| Formula | Space group | Case | measured | Theory | Remark | Result |
|---|---|---|---|---|---|---|
| Zr2PtS6 | P-31m | +2% biaxial strain in the (0001) plane, other dimensions held | - | vdW-DF3-opt1 | - | E(ε) − E(0) 6.567 meV atom⁻¹; avg. in-plane stress (+ = tension) 2.475 GPa |
| MnAu5Ag2 | I4/mmm | - | - | mBEEF | - | DOS near EF (about ±0.2 eV) 0.284 states/eV per atom; spin polarization near the Fermi level -7.06 %; maximum site-projected spin moment 4.294 Bohr magnetons |
| GaTaO4 | P1 | - | - | PBEsol | doubtful | hole effective mass mh* harmonically averaged over directions 8.756 m_0 |
| RbIBr2 | R-3m | [0001] axis strained uniaxially by -1.2% | - | r2SCAN | - | effective mass of electrons 0.95 m_0 |
| Mn2AlB2 MAB phase | Cmmm | (100)-plane biaxial strain: +1.2% | - | PBEsol+DMFT | - | maximum long-time d-shell magnetic moment in the paramagnetic phase 0.511 Bohr magnetons; max. d-shell μ_inst 1.884 Bohr magnetons; m*/m_band 1.659 |
| Ag3Sn | P6_3/mmc | - | a = 2.98 Å (hcp); Ag3Sn (Cu3Ti type (oP8), Pmmn): density = 9.93 g/cm³ | r2SCAN | - | density 9.729 g/cm^3; ⟨dNN⟩ 2.949 Å; unit-cell edge length a 6.037 Å; c lattice constant 4.784 Å; mean distance between the silver site and the 12 closest atoms 2.986 Å |
| Ir7Pt | Fmm2 | [001] axis strained uniaxially by -3% | - | PBEsol | - | DOS near EF (about ±0.2 eV) 1.191 states/eV per atom; E(ε) − E(0) 21.82 meV atom⁻¹; tension-positive uniaxial stress -16.81 GPa |
| AgBC4N4 | P-43m | - | - | r2SCAN | - | theoretical minimum vertical band gap 4.635 eV |